Calculated properties

Calculations on the reaction Ru(tmm)(CO)3 → Ru(tmm)(CO)2* + CO* (Ru(tmm)(CO)3 = tricarbonyl(trimethylenemethane)ruthenium) at a full inhibitor layer of aniline (bound by aniline → C6H6N* + ½ H2; 4.5 per nm²) on bare TiN(100) slab (surface cell area 1.78 nm², p = 10 Pa) with transition-state theory on rev-vdW-DF2//r²SCAN+rVV10 (remark: not checked against measurements; from a constrained structure, not a true saddle; its electronic state is in doubt; the final products' energy is unknown; the inhibitors move aside, over an unknown barrier; with estimated vibrations) yield a log10(net TOF / s⁻¹) at 150 °C, without competing reactions of -57.8, a log10(net TOF / s⁻¹) at 250 °C, without competing reactions of -47.2 and a log10(net TOF / s⁻¹) at 350 °C, without competing reactions of -40.0.
With transition-state theory on rev-vdW-DF2//r²SCAN+rVV10, we obtain for the reaction Ru(tmm)(CO)3 → Ru(CO)3* + tmm* (Ru(tmm)(CO)3 = tricarbonyl(trimethylenemethane)ruthenium) at a full inhibitor layer of benzotriazole (bound by benzotriazole → C6H4N3* + ½ H2; 4.7 per nm²) on bare Cu(111) (1.48 nm² cell, gas at 10 Pa) (remark: not checked against measurements; a surface atom is drawn up, over an unknown barrier; from a constrained structure, not a true saddle; its electronic state is in doubt; the final products' energy is unknown; with estimated vibrations) a log10(net TOF / s⁻¹) at 150 °C, without competing reactions of -40.5, a log10(net TOF / s⁻¹) at 250 °C, without competing reactions of -32.8 and a log10(net TOF / s⁻¹) at 350 °C, without competing reactions of -27.6.
Calculations on the reaction [C4H9S]* + MoO2Cl2 → Cl* + [C4H9S]MoO2Cl at a full inhibitor layer of butanethiol (bound by BuSH → C4H9S* + H*; 0.7 per nm²) on dried non-crystalline SiO2 featuring exposed, strained Si sites and free OH groups at an areal density of 1.4 nm⁻² (surface cell area 1.45 nm², p = 10 Pa) with transition-state theory on ωB97M-V//r²SCAN+rVV10 (remark: not checked against measurements; one patch of a glass that a learned potential made; the slab has a lower form; with estimated vibrations) yield a log10(net TOF / s⁻¹) at 250 °C, without competing reactions of -5.2, a log10(net TOF / s⁻¹) at 400 °C, without competing reactions of -4.2 and a log10(net TOF / s⁻¹) at 550 °C, without competing reactions of -3.6.
Calculations on the reaction Ru(EtCp)2 → C14H17Ru* + H* (by C-H scission; Ru(EtCp)2 = bis(ethylcyclopentadienyl)ruthenium) at a full inhibitor layer of C6H6 (bound by C6H6 → C6H6*; 2.5 per nm²), less one molecule per cell, on clean Ru(0001) (surface cell area 1.57 nm², p = 10 Pa) with transition-state theory on optB88-vdW//r²SCAN+rVV10 (remark: not checked against measurements; assumes that the H is carried off; the inhibitors move aside, over an unknown barrier; with estimated vibrations) yield a log10(net TOF / s⁻¹) at 150 °C, without competing reactions of 1.1, a log10(net TOF / s⁻¹) at 250 °C, without competing reactions of 0.6 and a log10(net TOF / s⁻¹) at 350 °C, without competing reactions of 0.3.
With transition-state theory on optB88-vdW//r²SCAN+rVV10, we obtain for the reaction N-H* + SiMe2(nOct)(NMe2) → N-SiMe2(nOct)* + HNMe2 (SiMe2(nOct)(NMe2) = (dimethylamino)dimethyl(octyl)silane) on amorphous Si3N4, surface groups: 4.3 NH2/nm² + 4.3 NH/nm² (surface cell area 2.33 nm², p = 10 Pa) (remark: r2SCAN+rVV10 missed its lab check on sticking probabilities; its edge-sharing tetrahedra may be unusually reactive; one patch of a glass that a learned potential made; the slab has a lower form) a log10(net TOF / s⁻¹) at 150 °C, without competing reactions of -7.3, a log10(net TOF / s⁻¹) at 250 °C, without competing reactions of -6.8, a log10(net TOF / s⁻¹) at 350 °C, without competing reactions of -6.5 and a log10(net TOF / s⁻¹) at 450 °C, without competing reactions of -6.3.
With transition-state theory on HSE06-D3(BJ)//r²SCAN+rVV10, we obtain for the reaction O-H* + MoOF4 → O-MoOF3* + HF at a full inhibitor layer of bis(dimethylamino)dimethylsilane (bound by SiMe2(NMe2)2 + H* → SiC4H12N* + C2H7N; 1.8 per nm²) on non-crystalline Al2O3 with 7.2 surface OH groups per square nanometer (surface cell area 1.11 nm², p = 10 Pa) (remark: not checked against measurements; a higher saddle may lie on the way; one patch of a glass that a learned potential made; the slab has a lower form; with estimated vibrations) a log10(net TOF / s⁻¹) at 250 °C, without competing reactions of 4.2, a log10(net TOF / s⁻¹) at 400 °C, without competing reactions of 4.2 and a log10(net TOF / s⁻¹) at 550 °C, without competing reactions of 4.0.
Calculations on the reaction SiH3(NiPr2) → SiH3* + NiPr2* (SiH3(NiPr2) = (diisopropylamino)silane) on clean W(110) (surface cell area 1.13 nm², p = 10 Pa) with transition-state theory on r²SCAN+rVV10 (remark: this method missed its lab check on sticking probabilities; the product can fall back, so it assumes a further step that takes 1 s; with estimated vibrations) yield a log10(net TOF / s⁻¹) at 150 °C, without competing reactions of -1.1, a log10(net TOF / s⁻¹) at 250 °C, without competing reactions of -0.8, a log10(net TOF / s⁻¹) at 350 °C, without competing reactions of -0.7 and a log10(net TOF / s⁻¹) at 450 °C, without competing reactions of -0.5.
With transition-state theory on r²SCAN+rVV10, we obtain for the reaction OH* + aniline → NHPh* + H2O on model native oxide of Cu: Cu2O(100), bridging OH coverage 5.6 per nm² (surface cell area 1.43 nm², p = 10 Pa) (remark: this method missed its lab check on sticking probabilities) a log10(net TOF / s⁻¹) at 150 °C, without competing reactions of 2.6, a log10(net TOF / s⁻¹) at 250 °C, without competing reactions of 1.9, a log10(net TOF / s⁻¹) at 350 °C, without competing reactions of 1.5 and a log10(net TOF / s⁻¹) at 450 °C, without competing reactions of 1.2.